First-principles data

a-InGaZnO4 cooled at a rate of 270 × 10¹² K/s, O atom (bonded to 3 In and 1 Ga; 3.91 Å from the defect) at interstitial H (charge +1; as a hydroxyl; nearest metals In at 2.6 Å, In at 2.7 Å, In at 2.8 Å, Ga at 2.8 Å and Zn at 2.9 Å) by HSE06 on r2SCAN geometries (remark: such values missed their lab check; a learned potential made the glass; includes a lasting rearrangement of the glass) → electric quadrupole coupling constant C_Q of the O-17 nucleus -1.84 MHz